At the DFT (PBEsol) level, TiSi$_4$C$_5$ (R3m, No. 160) (+1% uniaxial deformation along [1-100]) shows a calculated E$_g$^dir of 1.257 eV. According to HSE06 hybrid DFT, ruthenium boride (Ru$_2$B$_3$) (P6$_3$/mmc, No. 194) has a calculated VBM–CBM gap of 0.00 eV.